Calculated properties

With DFT (r2SCAN), we obtain for the (10-16) face of AlNb2ScB4 (space group P6_3/mmc, no. 194) a surface energy of 2.77 J/m2.
With DFT (LDA), we obtain for Ag5La (space group P6/mmm, no. 191) a bulk modulus of 106 GPa.
Calculations on W3Ta6CsSi18N36 (space group P-6m2, no. 187) with DFT (r2SCAN) yield a theoretical band gap of 0.00 eV.
Calculations on VTa2Si2 (space group P4/mbm, no. 127) with DFT (LDA) yield an energy of formation of -0.58 eV/atom.
Calculations on InPtDy (space group P-62m, no. 189) with DFT (r2SCAN) yield a bulk modulus of 112 GPa.
Calculations on ScBiO4 (space group Pca2_1, no. 29) with DFT (r2SCAN) yield a shear modulus of 60 GPa and a Young's modulus of 158 GPa.
With DFT (r2SCAN), we obtain for CsBiO2 (space group C2/c) a shear modulus of 12 GPa and a Young's modulus of 31 GPa.
Calculations on Bi7Cs3O9Te3 (space group P6_3, no. 173) with DFT (r2SCAN) yield an electronic permittivity by r2SCAN of 5.26.
With DFT (r2SCAN), we obtain for the (0001) surface of Mg2PtCu3 (space group R-3m) a surface energy of 1.56 J/m2.
With hybrid DFT (HSE06), we obtain for SnMgK2O4 (space group I-4, no. 82) a volume of 17.1 Å³/atom.
With r2SCAN+U+rVV10, we obtain for SrNi4O8 (space group R-3m) a bulk modulus of 105 GPa.
Calculations on Mg3Si6As8 (space group R-3m, no. 166) with LAK yield a net moment of 0.00 μB/atom.
With DFT-PBEsol, we obtain for Hg2Zr2Hf3C2N2 (space group R-3m, no. 166) a shear modulus of 79 GPa and a Young's modulus of 205 GPa.
With DFT (r2SCAN), we obtain for the (211) face of CoFeTbCaSi4 (space group P2_1/m, no. 11) a work function of 3.97 eV.
Calculations on TaNbS4 (space group Pm) with r2SCAN+rVV10 yield a net moment of 0.00 μB/atom.
With DFT (r2SCAN), we obtain for Au2Cd2O7 (space group Fd-3m, no. 227) an energy of formation of -0.47 eV/atom.